Calculations on orthorhombic thallium zinc sulfide Tl2Zn3S4 [Ibam] with DFT-r2SCAN yield a density of 5.89 g/cm^3, a decomposition energy ΔE_d (compound minus competing phases) of 66 meV/atom and an atomization energy per atom of 2.99 eV atom⁻¹.
Calculations on tetragonal HfZn2Al intermetallic [P4/mmm] with DFT-r2SCAN yield a density of 8.66 g/cm^3, a decomposition energy ΔE_d (compound minus competing phases) of -10 meV/atom, an atomization energy per atom of 3.58 eV atom⁻¹ and a DOS(E_F) of 0.27 per eV per atom.
With DFT-r2SCAN, we obtain for NaLiPt4Al8 [R-3m] a density of 7.26 g/cm^3, a decomposition energy ΔE_d (compound minus competing phases) of 45 meV/atom, an atomization energy per atom of 4.71 eV atom⁻¹ and a DOS(E_F) of 0.31 per eV per atom.
With r2SCAN+rVV10, we obtain for orthorhombic Sn2YLuBaSe [Pmmn] a density of 6.82 g/cm^3, a decomposition energy ΔE_d (compound minus competing phases) of 70 meV/atom, an atomization energy per atom of 4.74 eV atom⁻¹ and a DOS(E_F) of 0.37 per eV per atom.
Calculations on Os2TaAl [Fm-3m] with r2SCAN+rVV10 yield a density of 16.61 g/cm^3, a decomposition energy ΔE_d (compound minus competing phases) of -187 meV/atom, an atomization energy per atom of 7.95 eV atom⁻¹ and a DOS(E_F) of 0.03 per eV per atom.
Calculations on tetragonal Ti2Mo2Ru intermetallic [I4/mmm] with DFT-r2SCAN yield a density of 8.52 g/cm^3, a decomposition energy ΔE_d (compound minus competing phases) of -28 meV/atom, an atomization energy per atom of 5.84 eV atom⁻¹ and a DOS(E_F) of 0.44 per eV per atom.
Calculations on rhombohedral Nb2SiSe4Cl3 [R3] with optB86b-vdW yield a density of 4.18 g/cm^3, a decomposition energy ΔE_d (compound minus competing phases) of 50 meV/atom and a DOS(E_F) of 0.27 per eV per atom.
Calculations on orthorhombic lithium vanadium oxide Li3VO4 [Pmn2_1] with r2SCAN+rVV10 yield a density of 2.73 g/cm^3, a decomposition energy ΔE_d (compound minus competing phases) of -151 meV/atom and an atomization energy per atom of 5.22 eV atom⁻¹.
Calculations on La8Ti7IrNb7WO48 [P1] with r2SCANh yield a density of 5.96 g/cm^3.
With DFT-r2SCAN, we obtain for orthorhombic Pb4Al2AgZr8N4 [Pmm2] a density of 8.02 g/cm^3, an atomization energy per atom of 5.45 eV atom⁻¹ and a DOS(E_F) of 0.298 per eV per atom.
With DFT-r2SCAN, we obtain for triclinic calcium magnesium nickel hydride CaMg3Ni2H8 [P-1] a density of 2.73 g/cm^3 and an atomization energy per atom of 2.88 eV atom⁻¹.
Calculations on cubic V4Mn3Co intermetallic [Im-3m] with DFT-r2SCAN yield a density of 7.15 g/cm^3, a decomposition energy ΔE_d (compound minus competing phases) of 50 meV/atom, an atomization energy per atom of 4.30 eV atom⁻¹ and a DOS(E_F) of 0.48 per eV per atom.
Calculations on triclinic ordered W0.5Mo0.5O3 [P-1] with DFT-r2SCAN yield a density of 5.83 g/cm^3, a decomposition energy ΔE_d (compound minus competing phases) of 1 meV/atom and an atomization energy per atom of 6.02 eV atom⁻¹.
With DFT-r2SCAN, we obtain for hexagonal cesium cobalt germanide CsCo24Ge26 [P-62m] a density of 7.49 g/cm^3, a decomposition energy ΔE_d (compound minus competing phases) of 46 meV/atom, an atomization energy per atom of 4.28 eV atom⁻¹ and a DOS(E_F) of 0.34 per eV per atom.
With r2SCAN+rVV10, we obtain for monoclinic Li2GeSe3 [P2_1/c] a density of 3.98 g/cm^3, a decomposition energy ΔE_d (compound minus competing phases) of 32 meV/atom and an atomization energy per atom of 3.43 eV atom⁻¹.
With DFT-r2SCAN, we obtain for trigonal Ti4C3Bi2 [P-3m1] a density of 7.58 g/cm^3, a decomposition energy ΔE_d (compound minus competing phases) of 10 meV/atom, an atomization energy per atom of 5.87 eV atom⁻¹ and a DOS(E_F) of 0.24 per eV per atom.
With HSEsol, we obtain for tetragonal Al7Ga8ZnAg15SrSe32 [P-4] a density of 5.36 g/cm^3 and a decomposition energy ΔE_d (compound minus competing phases) of 35 meV/atom.
Calculations on Ta43Se7S10 [C2/m] with r2SCAN+rVV10 yield a density of 13.60 g/cm^3, a decomposition energy ΔE_d (compound minus competing phases) of 38 meV/atom, an atomization energy per atom of 7.33 eV atom⁻¹ and a DOS(E_F) of 0.49 per eV per atom.
In experiments on Ba2Sb (I4/mmm), the density is 5.23 g/cm³ (La2Sb type, X-ray diffraction). Calculations on tetragonal barium antimonide Ba2Sb [I4/mmm] with DFT-PBEsol yield a density of 5.35 g/cm^3, a decomposition energy ΔE_d (compound minus competing phases) of 17 meV/atom and a DOS(E_F) of 0.68 per eV per atom.
With DFT-r2SCAN, we obtain for hexagonal iron tungsten selenide FeW7Se16 [P-6m2] a density of 8.29 g/cm^3, a decomposition energy ΔE_d (compound minus competing phases) of 59 meV/atom, an atomization energy per atom of 4.72 eV atom⁻¹ and a DOS(E_F) of 0.10 per eV per atom.
Calculations on trigonal La2CsSbS2 [P-3m1] with r2SCAN+rVV10 yield a density of 4.95 g/cm^3, a decomposition energy ΔE_d (compound minus competing phases) of 23 meV/atom and an atomization energy per atom of 4.98 eV atom⁻¹.
In the lab, Nb3Si (P42/n) shows a density of 7.53 g/cm³ (Ti3P type). With DFT-r2SCAN, we obtain for Ti3P-type Nb3Si [P4_2/n] a density of 7.49 g/cm^3, a decomposition energy ΔE_d (compound minus competing phases) of 11 meV/atom, an atomization energy per atom of 6.47 eV atom⁻¹ and a DOS(E_F) of 0.60 per eV per atom.
With DFT-r2SCAN, we obtain for rhombohedral MgY2GeO6 [R3] a density of 5.58 g/cm^3, a decomposition energy ΔE_d (compound minus competing phases) of 51 meV/atom and an atomization energy per atom of 6.18 eV atom⁻¹.
Calculations on monoclinic Cu27Pb2Sn24Bi4 intermetallic [C2/m] with DFT-r2SCAN yield a density of 8.58 g/cm^3, a decomposition energy ΔE_d (compound minus competing phases) of 38 meV/atom, an atomization energy per atom of 3.44 eV atom⁻¹ and a DOS(E_F) of 0.36 per eV per atom.
Calculations on hexagonal scandium rhodium telluride ScRhTe [P6_3mc] with DFT-r2SCAN yield a density of 7.60 g/cm^3, a decomposition energy ΔE_d (compound minus competing phases) of 174 meV/atom and an atomization energy per atom of 4.94 eV atom⁻¹.
With r2SCAN+D4, we obtain for trigonal rhodium titanium telluride Rh2TiTe6 [P-31m] a density of 7.22 g/cm^3, a decomposition energy ΔE_d (compound minus competing phases) of 93 meV/atom and a DOS(E_F) of 0.50 per eV per atom.
With r2SCAN+rVV10, we obtain for tetragonal ordered Sn0.5Ge0.5Se2 [I-4] a density of 4.84 g/cm^3, a decomposition energy ΔE_d (compound minus competing phases) of 29 meV/atom and an atomization energy per atom of 3.38 eV atom⁻¹.
Calculations on Sc3Hf4NbN8 [P4/mmm] with DFT-r2SCAN yield a density of 9.64 g/cm^3, a decomposition energy ΔE_d (compound minus competing phases) of 37 meV/atom, an atomization energy per atom of 7.11 eV atom⁻¹ and a DOS(E_F) of 0.29 per eV per atom.
With DFT-r2SCAN, we obtain for tetragonal thallium silver cadmium selenide TlAgCd2Se4 [I-42m] a density of 6.09 g/cm^3, a decomposition energy ΔE_d (compound minus competing phases) of 7 meV/atom and an atomization energy per atom of 2.65 eV atom⁻¹.
Calculations on Zr5Te4 [I4/m] with DFT-r2SCAN yield a density of 7.01 g/cm^3, a decomposition energy ΔE_d (compound minus competing phases) of -21 meV/atom, an atomization energy per atom of 5.13 eV atom⁻¹ and a DOS(E_F) of 0.62 per eV per atom.
Calculations on rhombohedral indium selenide In3Se [R-3m] with r2SCAN+rVV10 yield a density of 6.73 g/cm^3, a decomposition energy ΔE_d (compound minus competing phases) of 50 meV/atom, an atomization energy per atom of 2.94 eV atom⁻¹ and a DOS(E_F) of 0.35 per eV per atom.
Calculations on orthorhombic cobalt tantalum nitride Co2TaN3 [Cmc2_1] with DFT-r2SCAN yield a density of 7.89 g/cm^3 and an atomization energy per atom of 5.69 eV atom⁻¹.